DFT results

With r²SCAN, we obtain for a free-standing 2D crystal of bismuth telluride (Bi₂Te₃) a calculated minimum direct band gap of 1.486 eV. With PBE0, we obtain for NaBiZr₂O₆ (space group Amm2) a calculated minimum direct band gap of 5.816 eV. With HSE06@PBE, we obtain for cotunnite-type barium hydride ([100] axis strained uniaxially by -2.4%) a calculated minimum direct band gap of 4.332 eV. With PBEsol0, we obtain for NaLiSe (space group P4/nmm) a calculated minimum direct band gap of 4.101 eV. Calculations on ordered Si₀.₅Ge₀.₅ (space group R3m) with PBEsol yield a calculated minimum direct band gap of 0.642 eV. Measurements on SiC (cubic, F-43m) find a smallest direct gap of 6.0 eV (300 K). With PBEsol, we obtain for 6H-silicon carbide (P63mc (form 1) before relaxation) a calculated minimum direct band gap of 3.015 eV. With PBE, we obtain for YScAlN₃ (space group Imm2) (cell parameters taken from YScGaN₃) a calculated minimum direct band gap of 1.161 eV. Calculations on WMo₃S₇Se (space group P3m1) (under biaxial strain of +2% in the (0001) plane, other dimensions fixed) with PBEsol yield a calculated minimum direct band gap of 0.966 eV.